Calculated properties

Calculations on Ge5Si9 (R3m) (+3% biaxial strain in the (10-10) plane) with PBE yield an E_strained − E_unstrained of 20.41 meV/atom and a half-trace of the in-plane stress tensor (compression negative) of 4.829 GPa.
Calculations on FeCo2 (C2/m) (-1.5% biaxial strain in the (001) plane) with SevenNet-0 (machine-learned potential) yield an E_strained − E_unstrained of 1.392 meV/atom and a half-trace of the in-plane stress tensor (compression negative) of -1.426 GPa.
Calculations on Cd6 S3 Se2 Te1 (#156) (-0.75% biaxial strain in the (0001) plane) with SevenNet-l3i5 (machine-learned potential) yield an E_strained − E_unstrained of 0.774 meV/atom and a half-trace of the in-plane stress tensor (compression negative) of -0.571 GPa.
With PBEsol, we obtain for Ga2Al4PAs5 (P3m1) (+1.2% shear strain between [0001] and [1-100]) an E_strained − E_unstrained of 0.330 meV/atom and a shearing stress (τ) of 0.394 GPa.
With PET-OMAD-S (machine-learned potential), we obtain for KNbSe2 (P63/mmc) (-3% biaxial strain in the (0001) plane, other dimensions held) an E_strained − E_unstrained of 20.81 meV/atom and a half-trace of the in-plane stress tensor (compression negative) of -5.274 GPa.
With PET-OMat-S (machine-learned potential), we obtain for Al6 Nb1 Ti1 (#65) (-0.5% uniaxial strain along [100]) an E_strained − E_unstrained of 0.310 meV/atom and a uniaxial stress (tension positive) of -1.256 GPa.
Calculations on zinc-blende CdTe (F-43m) (+1.6% uniaxial strain along [001], other dimensions held) with MACE-MPA-0 (machine-learned potential) yield an E_strained − E_unstrained of 1.229 meV/atom and a uniaxial stress (tension positive) of 0.673 GPa.
Calculations on Al4 Ga1 In1 N6 (#8) (-0.8% biaxial strain in the (100) plane) with PET-OMAD-S+D3(BJ) (machine-learned potential) yield an E_strained − E_unstrained of 1.434 meV/atom and a half-trace of the in-plane stress tensor (compression negative) of -2.621 GPa.
With PBE, we obtain for an atomically thin sheet of As1 In1 S4 (+2% biaxial strain in its plane) an E_strained − E_unstrained of 6.797 meV/atom and an average in-plane stress (tensile positive) of 1.535 N/m.
Calculations on Li16 Nb1 O1 P8 Ta1 (#146) (+1.5% biaxial strain in the (0001) plane) with PBEsol yield an E_strained − E_unstrained of 1.593 meV/atom and a half-trace of the in-plane stress tensor (compression negative) of 1.238 GPa.
With LDA, we obtain for As1 Cd2 O7 V1 (#12) (+5.4% shear strain between [100] and [010]) an E_strained − E_unstrained of 5.863 meV/atom and a shearing stress (τ) of 2.577 GPa.
With PET-MAD-S 1.6+D3(BJ) (machine-learned potential), we obtain for SnSi6C7 (R3m) (-1.2% uniaxial strain along [0001]) an E_strained − E_unstrained of 2.426 meV/atom and a uniaxial stress (tension positive) of -5.867 GPa.
Calculations on Cl3 Cs1 Pb1 (#160) (+1% biaxial strain in the (0001) plane, other dimensions held) with PBEsol yield an E_strained − E_unstrained of 0.934 meV/atom and a half-trace of the in-plane stress tensor (compression negative) of 0.510 GPa.
Calculations on Co3 Fe5 (#229) (-3% biaxial strain in the (111) plane) with EAM (force field) yield an E_strained − E_unstrained of 27.11 meV/atom and a half-trace of the in-plane stress tensor (compression negative) of -13.15 GPa.
With Stillinger-Weber (force field), we obtain for Zn6SeTe5 (P3m1) (+2% uniaxial strain along [1-100], other dimensions held) an E_strained − E_unstrained of 2.912 meV/atom and a uniaxial stress (tension positive) of 1.659 GPa.
With revPBE, we obtain for Al3 As2 P1 (#44) (-1% uniaxial strain along [100]) an E_strained − E_unstrained of 0.815 meV/atom and a uniaxial stress (tension positive) of -1.119 GPa.
Calculations on polar orthorhombic HfO2 (#29) (-2.4% biaxial strain in the (001) plane) with PBEsol yield an E_strained − E_unstrained of 19.74 meV/atom and a half-trace of the in-plane stress tensor (compression negative) of -12.62 GPa.
Calculations on Al4 As1 P3 (#160) (+1.5% shear strain between [0001] and [11-20]) with PET-MAD-S 1.6 (machine-learned potential) yield an E_strained − E_unstrained of 0.546 meV/atom and a shearing stress (τ) of 0.578 GPa.
With PET-OMAD-S (machine-learned potential), we obtain for Cu2 P2 Zr1 (#164) (-2.4% uniaxial strain along [0001]) an E_strained − E_unstrained of 5.077 meV/atom and a uniaxial stress (tension positive) of -4.574 GPa.
With SevenNet-0+D3(BJ) (machine-learned potential), we obtain for As1 Ga4 Sb3 (#38) (+1% uniaxial strain along [010], other dimensions held) an E_strained − E_unstrained of 0.591 meV/atom and a uniaxial stress (tension positive) of 0.701 GPa.
Calculations on Mg2 N4 Si1 Sn1 (#82) (+1% biaxial strain in the (001) plane) with PBEsol yield an E_strained − E_unstrained of 1.013 meV/atom and a half-trace of the in-plane stress tensor (compression negative) of 1.367 GPa.
Calculations on tetragonal BaTiO3 (#99) (-0.75% biaxial strain in the (001) plane) with PBEsol yield an E_strained − E_unstrained of 1.567 meV/atom and a half-trace of the in-plane stress tensor (compression negative) of -2.566 GPa.
Calculations on α-quartz SiO2 (+2% uniaxial strain along [0001], other dimensions held) with PBEsol yield an E_strained − E_unstrained of 1.115 meV/atom and a uniaxial stress (tension positive) of 1.798 GPa.
Calculations on Hf2 O9 Sn1 Sr3 (#164) (-1.6% biaxial strain in the (0001) plane) with PET-OMAD-S (machine-learned potential) yield an E_strained − E_unstrained of 6.385 meV/atom and a half-trace of the in-plane stress tensor (compression negative) of -4.726 GPa.